With r2SCAN+rVV10 on r2SCAN geometries, we obtain for one impact of a neutral 50 eV Ar atom on Cl-terminated Si(100)-(2×1) (one Cl per dimer atom) (incident at 75° from the normal, on a line that passes 0.97 Å from Cl 1.9 Å above the top and 0.70 Å from Cl 1.9 Å above the top, slab at 0 K, at the moment of the greatest force on the projectile) (remark: not checked against measurements; one trajectory, not a mean) a P.E. w.r.t. the resting slab and a non-interacting projectile of 6.23 eV.

With r²SCAN, we obtain for one impact of a neutral 5 eV H atom on MoS₂ (monolayer) (incident along the normal, aimed at a point 0.1 Å from the highest Mo atom, on a line that passes 1.77 Å from S at the top and 1.80 Å from S at the top, slab at 0 K, at the moment of the greatest force on the projectile) (remark: not checked against measurements; one trajectory, not a mean) a P.E. w.r.t. the resting slab and a non-interacting projectile of 4.93 eV.

Calculations on one impact of a neutral 6.8 eV Xe atom on bare Pt(111) (incident at 30° from the normal, on a line that passes 0.41 Å from Pt at the top and 0.81 Å from Pt 2.3 Å below the top, slab at 0 K, at the moment of the greatest force on the projectile) with PBEsol on r2SCAN geometries (remark: not checked against measurements; one trajectory, not a mean) yield a P.E. w.r.t. the resting slab and a non-interacting projectile of 3.77 eV.

Calculations on one impact of a neutral 15 eV He atom on W(100) without adsorbates (incident along the normal, on a line that passes 1.21 Å from W at the top and 1.58 Å from W at the top, slab at 0 K, at the moment of the greatest force on the projectile) with PBEsol on r2SCAN geometries (remark: not checked against measurements; one trajectory, not a mean) yield a P.E. w.r.t. the resting slab and a non-interacting projectile of 12.12 eV.

Calculations on one impact of a neutral 5 eV F atom on m-HfO₂(1̄11) fluorinated to 18.3 F atoms/nm² (incident along the normal, on a line that passes 1.14 Å from F 1.0 Å above the top and 1.30 Å from Hf 0.5 Å below the top, slab at 0 K, at the moment of the greatest force on the projectile) with r2SCAN+rVV10 on r2SCAN geometries (remark: not checked against measurements; one trajectory, not a mean) yield a P.E. w.r.t. the resting slab and a non-interacting projectile of 1.08 eV.

Calculations on one impact of a neutral 30 eV Ar atom on graphite(0001) surface (incident along the normal, on a line that passes 0.08 Å from C at the top and 1.36 Å from C at the top, slab at 0 K, at the moment of the greatest force on the projectile) with RPBE on r2SCAN geometries (remark: not checked against measurements; one trajectory, not a mean) yield a P.E. w.r.t. the resting slab and a non-interacting projectile of 15.80 eV.

With r²SCAN, we obtain for one impact of a neutral 25 eV H atom on bare Cu(111) (incident along the normal, on a line that passes 0.71 Å from Cu at the top and 1.90 Å from Cu at the top, slab at 0 K, at the moment of the greatest force on the projectile) (remark: not checked against measurements; one trajectory, not a mean; leaves out the loss to the electrons, which may be larger) a P.E. w.r.t. the resting slab and a non-interacting projectile of 10.06 eV.

With PBEsol on r2SCAN geometries, we obtain for one impact of a neutral 25 eV F atom on Mo(110) without adsorbates (0° off normal, aimed 0.1 Å from the uppermost Mo, initial line of flight 0.10 Å from top Mo and 1.47 Å from Mo at depth 2.1 Å, T_sub = 0 K, at the time step with the largest force on the projectile) (remark: not checked against measurements; one trajectory, not a mean) a P.E. w.r.t. the resting slab and a non-interacting projectile of 20.06 eV.